DFT results

[TPSS] rock-salt TiN (Fm-3m), Sn substituting for Ti, 1 in 16 (remark: doubtful: it includes the strain energy of another functional's geometry): substitutional energy = 6.43 eV
[GGA-PBEsol] CoNiSi2 (Pmc21, No. 26), Ga on the Si site (Ga(Si)) (next to 4 Co, 2 Ni and 2 Si), 1 in 16: substitutional energy = 0.81 eV
[LDA] Sn2Si4C5Ge (Pm, No. 6), Bi on the Sn site (Bi(Sn)) (4-fold site), 1 in 4 (remark: doubtful: it includes the strain energy of another functional's geometry): substitutional energy = 0.89 eV
[GGA-PBEsol] Si2N2O (Cmc21, No. 36), P on the O site (P(O)), 1 in 6: substitutional energy = 6.60 eV
[revPBE] Y3C2I (P-3m1, No. 164), N on the C site (N(C)), 1 in 8 (remark: doubtful: it includes the strain energy of another functional's geometry): substitutional energy = -2.14 eV
[r2SCAN+rVV10] RuWO5 (Pmma), Ta substituting for W, 1 in 4 (remark: doubtful: it includes the strain energy of another functional's geometry): substitutional energy = -2.61 eV
[r²SCAN] Al4P2AsSb (Pm, No. 6), Se on the As site (Se(As)), 1 in 4 (remark: doubtful): substitutional energy = 0.44 eV
[PET-OMat-S+D3(BJ) (machine-learned potential)] Sb4S3Te3, Pb substituting for Sb (site 2 of 2) in a sheet, 1 in 8: substitutional energy = -0.37 eV
[GGA-PBE] w-BN (P63mc, No. 186), Al on the B site (Al(B)), 1 in 24: substitutional energy = 2.23 eV
[GGA-PBE] Sn2PtS4Se2, Sb on the Se site (Sb(Se)) in a sheet, 1 in 6: substitutional energy = 1.26 eV
[MACE-MPA-0 (machine-learned potential)] Y2PCl3 (P4/mmm, No. 123), Ge on the P site (Ge(P)), 1 in 4: substitutional energy = 1.61 eV
[GGA-PBE] PtPdSi2 (P21/m, No. 11), Ge on the Si site (Ge(Si)) (site 1 of 2), under -3% of biaxial strain in the (010) plane (on the ordered crystal's own axes), 1 in 16 (remark: doubtful: it includes the strain energy of another functional's geometry): substitutional energy = 0.45 eV
[PET-OMat-S (machine-learned potential)] Ag2PbSnSe4 (I-4), Bi substituting for Sn, 1 in 4: substitutional energy = 0.69 eV
[LDA] Sn3Si5 (R3m, No. 160), As on the Si site (As(Si)) (site 4 of 5), under +1.6% of biaxial strain in the (0001) plane, 1 in 20: substitutional energy = 0.11 eV
[AM05] WSSe (P3m1, No. 156), Bi on the Se site (Bi(Se)) (site 1 of 4), 1 in 12 (remark: doubtful: it includes the strain energy of another functional's geometry): substitutional energy = 2.42 eV
[PET-OMAD-S (machine-learned potential)] KCu4S3 (P4/mmm, No. 123), I on the S site (I(S)) (4-fold site), 1 in 12: substitutional energy = 0.08 eV